Computed values

An O atom (bonded to 1 In, 1 Ga and 1 Zn at 1.83 to 2.05 Å) in a-InGaZnO$_{4}$ at a low density of 4.75 g/cm³ (quenched sample no. 1, free of defects) was studied in HSE06 on r²SCAN geometries (remark: such values missed their lab check; a learned potential made the glass), where its C_Q(¹⁷O) equals 4.68 MHz.
Within HSE06 on r²SCAN geometries, an O atom (bonded to 3 Ga; 3.25 Å from the defect) at an O vacancy (charge 0; the missing O was bonded to 3 Ga; nearest metals Ga at 1.6 Å, Ga at 1.6 Å, Ga at 1.9 Å, Ga at 3.4 Å and Ga at 3.5 Å) in glassy Ga$_{2}$O$_{3}$ (remark: such values missed their lab check; a learned potential made the glass) is found to have a C_Q(¹⁷O) of 5.47 MHz.